{"formula": "gaseous Sb(SH)", "case": "name: (sulfanyl)antimony", "xc": "B2GP-PLYP-D3(BJ)//ωB97X-D3(BJ)", "remark": "the singlet is spin-contaminated, so the true gap is probably about twice this", "singlet energy relative to the triplet (without ZPE) [eV]": 0.24}